KAg2SbS4 in #121 / r2SCAN+rVV10 shifted to the HSE06 gap / refractive index at 589 nm (across c) 2.81 / refractive index at 589 nm (along c) 2.51
Y4SnSeS2 in #10 / r2SCAN meta-GGA / states at the Fermi level per eV per atom of its element (Y 4d) 0.51 / states at the Fermi level per eV per atom of its element (Sn 5s) 0.002 / states at the Fermi level per eV per atom of its element (Sn 5p) 0.23 / states at the Fermi level per eV per atom of its element (Se 4p) 0.074 / states at the Fermi level per eV per atom of its element (S 3p) 0.056
MoCuAl2 in P4/mmm / r2SCAN meta-GGA / energy of formation -0.26 eV per atom
LaZnGa2 in Pnma / r2SCAN meta-GGA / mean Bader basin volume (La) 23.5 Å³ / mean Bader basin volume (Zn) 18.2 Å³ / mean Bader basin volume (Ga) 21.7 Å³
K2WO4 in #12 / r2SCAN meta-GGA / elastic constant (C11) 63.0 GPa / elastic constant (C12) 20.4 GPa / elastic constant (C13) 21.4 GPa / elastic constant (C22) 51.2 GPa / elastic constant (C23) 14.4 GPa / elastic constant (C33) 76.4 GPa
MgTiIrPt in I-4m2 / r2SCAN meta-GGA / wavelength (dip in reflectance) 470 nm / reflectance (dip in reflectance) 50 %
GeSi2O6 in #15 / r2SCAN meta-GGA / electron mass (normal to the bc plane) 0.51 m_e / electron mass (along b) 0.55 m_e / electron mass (along c) 0.64 m_e
Rb3Tl2InCl6 in C2/m / r2SCAN+rVV10 / electrons per atom (filled shells, Rb 4p) 6.0 / band centre from the valence band top (filled shells, Rb 4p) -9.79 eV / electrons per atom (filled shells, Tl 6s) 1.9 / band centre from the valence band top (filled shells, Tl 6s) -3.60 eV / electrons per atom (filled shells, Tl 6p) 0.7 / electrons per atom (filled shells, In 5s) 1.9